Simulation summary

1. Au5Zn4Ge in P4/mmm, at 4 GPa: HISS calculated band gap 0.0 eV